Computed values

Formula  Case  Theory  Remark  Minimum energy thermochemically required for the reaction at 0 K [eV]
dissociative electron capture by gaseous ReCl3 to give ReCl2 + Cl⁻  -  r2SCAN-D4//ωB97X-D3(BJ)  not checked against measurements  -0.08
the gas-phase dissociative electron attachment e⁻ + TaOCl → TaCl⁻ + O  -  r2SCAN-D4//ωB97X-D3(BJ)  not checked against measurements; a ground state's spin is unsure; lacks the spin-orbit correction  7.35
dissociative attachment process e + PtH2 → H + PtH⁻ in the gas phase  -  r2SCAN-D4//ωB97X-D3(BJ)  not checked against measurements  1.70
the gas-phase dissociative electron attachment e⁻ + SiH3OO → SiH3O + O⁻  parent molecule: silylperoxyl radical  ωB97M-V//ωB97X-D3(BJ)  not checked against measurements  1.22
gas-phase dissociative ionization e⁻ + Ta(O)H(OiPr)2 → Ta(O)H(OiPr)⁺ + OiPr + 2 e⁻  -  B2GP-PLYP-D3(BJ)//ωB97X-D3(BJ)  not checked against measurements  12.73
gas-phase dissociative ionization e⁻ + SnH3(NMe2) → SnH3 + NMe2⁺ + 2 e⁻  -  ωB97M-V//ωB97X-D3(BJ)  not checked against measurements; a ground state's spin is unsure; the ion is taken intact, though it has a lower isomer  11.33
reaction SnF3(OH)(g) + e⁻ → SnF2(OH)⁺(g) + F⁻(g) + e⁻  -  B2GP-PLYP-D3(BJ)//ωB97X-D3(BJ)  not checked against measurements  10.62
gas-phase dissociative ionization e⁻ + Al(C5Me5) → Al⁺ + C5Me5 + 2 e⁻  -  PBE0-D3(BJ)//ωB97X-D3(BJ)  not checked against measurements  9.82
the gas-phase dissociative ionization e⁻ + HfCp(OH) → HfCp⁺ + OH + 2 e⁻  -  r2SCAN-D4//ωB97X-D3(BJ)  not checked against measurements; a ground state's spin is unsure  11.61
the gas-phase dissociative ionization e⁻ + AsFCl2 → AsFCl⁺ + Cl + 2 e⁻  -  CCSD(T)//ωB97X-D3(BJ)  not checked against measurements  12.07
dissociative attachment process e + CHBrI2 → H + CBrI2⁻ in the gas phase  -  CCSD(T)//ωB97X-D3(BJ)  not checked against measurements  1.45
gas-phase DI process e⁻ + IrBr(CO)3 → 2e⁻ + IrBr(CO)2⁺ + CO  -  PBE0-D3(BJ)//ωB97X-D3(BJ)  not checked against measurements  10.86
gas-phase dissociative ionization e⁻ + EtC≡CEt → CH3CH2CCCH2⁺ + CH3 + 2 e⁻  parent molecule: 3-hexyne  CCSD(T)//ωB97X-D3(BJ)  -  11.09
dissociative electron capture by gaseous MoF4(NH2) to give MoF3(NH2) + F⁻  -  r2SCAN-D4//ωB97X-D3(BJ)  not checked against measurements  1.62
electron-attachment-induced NH3 loss from gas-phase BH(NH3) giving BH⁻  -  CCSD(T)//ωB97X-D3(BJ)  not checked against measurements; a ground state's spin is unsure; spin-contaminated  0.42
gas-phase dissociative ionization e⁻ + Te(SiMe3) → Te⁺ + SiMe3 + 2 e⁻  -  PBE0-D3(BJ)//ωB97X-D3(BJ)  not checked against measurements  11.92
gas-phase electron–InH(NH2)2 collision process yielding the In(NH2)2⁺ fragment ion, a neutral H atom and 2 free electrons  -  PBE0-D3(BJ)//ωB97X-D3(BJ)  not checked against measurements  9.54
the gas-phase dissociative ionization e⁻ + AcOEt → OAc⁺ (rearranged) + C2H5 + 2 e⁻  parent molecule: ethyl acetate  B2GP-PLYP-D3(BJ)//ωB97X-D3(BJ)  this method's mean absolute error is over its lab check's limit  11.29
dissociative attachment process e + SbH2Cl → Cl + SbH2⁻ in the gas phase  -  r2SCAN-D4//ωB97X-D3(BJ)  not checked against measurements  1.92
fragmentation of a free IrBr molecule into the Ir⁻ anion and atomic bromine upon electron capture  -  ωB97M-V//ωB97X-D3(BJ)  not checked against measurements  1.65
gas-phase dissociative ionization e⁻ + HfEt(NMe2) → HfEt⁺ (rearranged) + NMe2 + 2 e⁻  -  PBE0-D3(BJ)//ωB97X-D3(BJ)  not checked against measurements; the spin-orbit correction may lower a closed shell slightly too much  10.09
dissociative electron capture by gaseous SnH2(OH2) to give SnH(OH2) + H⁻  -  PBE0-D3(BJ)//ωB97X-D3(BJ)  not checked against measurements  2.06
the gas-phase dissociative electron attachment e⁻ + SiOF(OH) → SiOF⁻ + OH  -  PBE0-D3(BJ)//ωB97X-D3(BJ)  not checked against measurements  2.33
NH2⁻ formation from gaseous MoO2(NH2)2 by electron-induced ion-pair dissociation, leaving MoO2(NH2)⁺  -  r2SCAN-D4//ωB97X-D3(BJ)  not checked against measurements  11.64
gas-phase dissociative electron attachment e⁻ + HfCp2 → HfCp⁻ + Cp  -  r2SCAN-D4//ωB97X-D3(BJ)  not checked against measurements; a ground state's spin is unsure  4.12
the gas-phase dissociative electron attachment e⁻ + MoCp(allyl) → Mo(allyl) + Cp⁻  -  PBE0-D3(BJ)//ωB97X-D3(BJ)  not checked against measurements; a ground state's spin is unsure  2.37
gas-phase dissociative ionization e⁻ + AlMe2(NEtMe) → AlMe2⁺ + NEtMe + 2 e⁻  -  CCSD(T)//ωB97X-D3(BJ)  not checked against measurements  10.30
SH⁻ formation from gaseous Ge(SH)4 by electron-induced ion-pair dissociation, leaving Ge(SH)3⁺  -  PBE0-D3(BJ)//ωB97X-D3(BJ)  not checked against measurements  7.87
reaction NiCl2(OH2)(g) + e⁻ → NiCl(OH2)⁺(g) + Cl⁻(g) + e⁻  -  PBE0-D3(BJ)//ωB97X-D3(BJ)  not checked against measurements  7.83
gas-phase dissociative ionization e⁻ + SeMe(SMe) → SeMe + SMe⁺ + 2 e⁻  -  B2GP-PLYP-D3(BJ)//ωB97X-D3(BJ)  not checked against measurements  11.47
dissociative electron capture by gaseous TiClI to give TiI + Cl⁻  -  CCSD(T)//ωB97X-D3(BJ)  not checked against measurements  1.63
gas-phase electron-impact dissociative ionization CF3CH2CHF2 + e⁻ → CHF2CHCF3⁺ (rearranged) + H + 2e⁻  parent molecule: 1,1,1,3,3-pentafluoropropane  r2SCAN-D4//ωB97X-D3(BJ)  -  13.33